- orthorhombic Sn<sub>2</sub>GeSiO<sub>8</sub> (Cmm2), uniaxially strained by -3% along [001]: PBE+D3(BJ) mean atomic volume 10.5 Å³ per atom
- orthorhombic Pb<sub>2</sub>PTaO<sub>6</sub> (Amm2): r²SCAN electron effective mass m* 0.48 mₑ
- hexagonal AuCo<sub>4</sub>In<sub>3</sub> (P-6m2): r²SCAN mean atomic volume 17.2 Å³ per atom
- L10 CoPt (P4/mmm), ferromagnetic (100) sheets with alternating magnetization: LDA (remark: doubtful: it includes the strain energy of another functional's geometry) total energy with respect to the ferromagnetically initialised solution 72.64 meV per Co atom
- GeSi11 (P-4m2), +2.4% biaxial strain in the (001) plane: GFN1-xTB (tight binding) calculated direct band gap 0.302 eV
- tetragonal Cs<sub>2</sub>GeSnCl<sub>6</sub> (P4/mmm): GGA-PBE ΔH<sub>f</sub> -1.59 eV atom⁻¹
- PbSiCTe (R3m): rVV10 (remark: without LO-TO splitting) highest optical phonon frequency at Γ 886 1/cm
- rhombohedral antimony(III) telluride (Sb<sub>2</sub>Te<sub>3</sub>) (R-3m), +3% biaxial strain in (0001), no Poisson relaxation: r2SCAN+rVV10 lowest ω<sub>opt</sub>(Γ) (< 0 if imaginary) 43.74 1/cm
- orthorhombic InGa<sub>2</sub>P<sub>3</sub> (Imm2): GW (G0W0@PBE) calculated band-gap energy 2.07 eV
- hexagonal PtSn: r²SCAN unit-cell edge length a 4.141 angstrom, lattice parameter c 5.481 angstrom, mass per unit volume 12.80 g cm⁻³, mean nearest-neighbour (NN) spacing 2.748 angstrom, shortest Sn–neighbor distance in the first coordination shell 2.756 angstrom, first-shell Sn bond distance (max.) 2.756 angstrom; vs experiment: a = 4.1, c = 5.432 Å (niggliite), density 13.18 g/cm³ (niggliite, nickeline group)
- Ti3N2O3 (Cmc21), +0.8% biaxial strain in the (001) plane: SCAN (remark: doubtful) electron effective mass m* 1.55 mₑ
- hexagonal HfTiN<sub>2</sub> (P-6m2): MACE-MPA-0 (machine-learned potential) ΔH<sub>f</sub> -1.73 eV atom⁻¹